First-principles data

F at an O vacancy near the interface of SiO₂ with relaxed Si₀.₂₅Ge₀.₇₅(001), d_int = 0.0 Å (in a-SiO₂, from interface #1); hybrid DFT (HSE06) (remark: one site in one model; its depth differs with its charge; this method missed its lab check); +1/0 trap level above the Si₀.₂₅Ge₀.₇₅ valence band edge 0.41 eV; 0/-1 trap level above the Si₀.₂₅Ge₀.₇₅ valence band edge 0.41 eV